compound & symmetry & case & functional & remark & result \\
\hline
PbSc & Pnma & - & r2SCAN & - & cell parameter a 8.046 Å; lattice parameter b 4.232 Å; c-axis length 5.929 Å; ρ_calc 8.296 g/cc; ⟨dNN⟩ 2.942 Å; mean separation ⟨d⟩ between scandium and its 5 closest neighbors 3.004 Å \\
Pd3Sn & I4/mmm & (100) surface, 6.1 Å film & SOGGA & - & calculated band gap 0.00 eV \\
HgNO3I & Pnma & sheet, 1 layer & HSEsol & - & ionization potential 7.82 eV \\
ScInGaAlO6 & R3 & - & PBEsol & - & electron effective mass m* 0.33 m₀ \\
LaIrO4 & P21/c & - & r2SCAN+rVV10 & - & electronic DOS in a window of about ±0.4 eV centered on the Fermi energy 0.632 states/eV per atom \\
HfIn2MgO6 & R3 & neutral V_Mg defect, 40-atom cell & HLE16 & - & net spin magnetization integrated over the cell 2 μ_B; largest local spin magnetic moment μ_spin 0.402 μ_B \\
hcp Al & P63/mmc & Pb substituting for Al, 1 in 48 & HSE06 & doubtful & ΔE_sub 1.49 eV \\
SnAg2MgTe3Se & Cm & - & PBEsol & - & V/N 31.1 Å3/atom \\
Pd7InGe2 & I4/mmm & (100) surface, 8.0 Å film & HSE06 & doubtful: it includes the strain energy of another functional's geometry & surface energy γ 1.23 J m⁻² \\
SbSeO & - & 2D slab & HSEsol & - & ionization potential 5.26 eV \\
NiRu4Hf5(110) surface & P4/mmm & 4.5 Å film & HSE06 & - & E_vac − EF 4.07 eV \\
Ga2ZnIr3(110) surface & P4/mmm & 8.5 Å film & r2SCAN & - & electronic DOS in a window of about ±0.2 eV centered on the Fermi energy 0.471 states/eV per atom \\
orthorhombic silver indium diselenide(010) surface & - & 17.1 Å film & optB86b-vdW & doubtful: it includes the strain energy of another functional's geometry & surface energy γ 0.40 J m⁻² \\
WMo4Si3 & I4/mcm & (101) surface, 10.9 Å film & HSE06 & - & calculated band gap 0.00 eV \\
Al6NiRh5 & Immm & - & PET-OMat-S (machine-learned potential) & - & K0 182 GPa \\
PtTa2 & I4/mcm & - & PET-MAD-S 1.6 (machine-learned potential) & without LO-TO splitting & highest-frequency Γ mode without LO–TO splitting 267 1/cm \\